Simulation summary

[B3LYP-D4/C-PCM] hydrolytic cleavage of the germanium–oxygen bond of the GeO2 model compound Ge(OH)3-OGe(OH)3 by H2O in an aqueous medium, +6 explicit H2O, pure H2O, associative (remark: this method missed its lab check): free energy difference at 25 °C between the two points that fix the ωB97M-V barrier (upper minus lower) = 19.3 kJ mol⁻¹
[r²SCAN] Ti [P63/mmc], (11-20) surface, 16.1 Å slab, relaxed in the 1×1 cell, cut between atomic planes 1.47 Å apart, for the outermost Ti atom (remark: a lower magnetic state may have been missed; in r2SCAN the structure is unstable, or nearly so, even before it's strained; r2SCAN probably overstates the clean faces' magnetism): outward relaxation relative to the bulk-terminated position = -0.13 Å, in-plane displacement from the bulk position = 0.18 Å, nearest-neighbour Ti-Ti distance = 2.707 Å
[ωB97X-D3(BJ)] gas-phase abstraction SiH(N(CH3)2)3 + Cl → SiH(N(CH2)(CH3))(N(CH3)2)2 + HCl: internuclear separation of the reacting C–H bond in the first reactant = 1.10 Å, Mayer bond order of the first reactant's reacting carbon–hydrogen bond = 0.95, first-reactant Hirshfeld net charge on the reacting C = -0.06 e
[optB88-vdW//rev-vdW-DF2] dissociation of adsorbed AlBrI2 into AlBrI* and I* on Al-terminated ZrAl3(110) (D0₂₃ structure) (remark: this method puts whole depositions too far uphill): reaction energy relative to isolated adsorbed species, without coadsorbate interactions = -0.17 eV
[r2SCAN+rVV10] a free-standing (110) film of 4 cation layers cut from rutile (P42/mnm) GeO2, 2×1 cell, with 1 × (O added as a peroxide) on each face per 36 Å² cell (remark: not checked against measurements): surface stress f_xx (x along the 5.75 Å cell edge, tensile > 0) = 2.37 N/m, diagonal component of the surface stress tensor perpendicular to the 5.75 Å lattice vector (tension taken as positive) = 2.96 N/m, surface shear stress magnitude along the 5.75 Å cell vector = 0.00 N/m
[HSE] interstitial H near the interface of SiO2 on relaxed Si0.75Ge0.25(001), 8.6 Å into the Si0.75Ge0.25 from interface 1, bonded to 2 Si at charge +1, bonded to 1 Si at charge -1 (remark: one site in one model; its depth differs with its charge; this method missed its lab check; includes rebonding): offset ΔQ of the potential energy minima in the configuration coordinate diagram, +1/-1 = 5.5 amu^½ Å
[HSE06-D3//r2SCAN+rVV10] CO on clean Ge(111)-(2×2) with adatoms and rest atoms, coverage 0.60 per nm², reacted: its C on 2 Ge, inserted into a surface bond, and in the surface 1 Ge-Ge bond opened (remark: the same calculation in r2SCAN+rVV10 missed its lab check; other products may be lower): adsorption energy of the reacted state relative to the gas-phase molecule (negative if exothermic) = -0.37 eV
[r²SCAN] amorphous oxide of In and Zn in the atomic ratio 1:1, O atom (bonded to 3 In and 2 Zn; 3.95 Å from the defect) at interstitial H (charge +1; as a hydroxyl; nearest metals In at 2.6 Å, Zn at 2.6 Å, In at 2.6 Å, In at 2.7 Å and In at 3.2 Å) (remark: such values missed their lab check; a learned potential made the glass): NQCC C_Q for ¹⁷O = 1.19 MHz, quadrupolar asymmetry parameter η_Q = 0.22
[RPBE ΔSCF on r2SCAN+rVV10 geometries] bare Mo(110) slab, C atom (in C5H5; bonded to H and 2 C, and to Mo of the surface) of the adsorbed product of the step CoCp2 → Co(C5H5)* + C5H5*, areal coverage of 0.89 per square nanometer (remark: not checked against measurements; the product may have lower forms): E_B(C 1s) + Φ(adsorbate-free surface) − E_B(C 1s of C bonded to 4 H in gas-phase CH4) = -2.32 eV
[DD-PBE0 on HSE06 geometries] zincite (zinc oxide), substitutional Mg on the Zn site next to substitutional Sn on the Zn site, charge +1, spin 1/2, about Cs symmetry, nucleus: O with 1 Mg at 1.96 Å and 3 Zn at 1.97 to 2.02 Å, 3.18 Å from the atom with the most spin (remark: probably depends on the cell's size): ¹⁷O isotropic hyperfine coupling constant = -24.2 MHz, anisotropic ¹⁷O hyperfine coupling constant b (A∥ = a + 2b) = -1.23 MHz, nuclear quadrupole coupling constant of ¹⁷O = 1.97 MHz, Voronoi spin population of the atom = 0.013 electrons
[optB86b-vdW on r2SCAN geometries] dimolybdenum carbide [#60], dissolved Y, chemical-potential range limited by precipitation of the pure elements or by vacancies forming spontaneously, without other compounds as competing phases (remark: the same calculation in r2SCAN missed its lab check): activation energy for Mo-vacancy-mediated diffusion at equilibrium under Mo-rich conditions, referenced to the most stable site = 5.14 eV, equilibrium E_a for Mo-vacancy-assisted diffusion from the ground-state site, C-rich = 4.86 eV
[r2SCAN+rVV10] Hf(NEtMe)4 adsorbed on chlorinated monoclinic HfO2(-111), with 2.3 terminal Cl and 6.9 bridging Cl per nm², molecular adsorbate, areal density 0.76 nm⁻²: adsorption-induced deformation energy of the surface = 0.01 eV, adsorbate distortion energy = 0.09 eV, interaction energy between the distorted adsorbate and distorted surface = -0.94 eV, nonlocal vdW term of the adsorption energy = -0.73 eV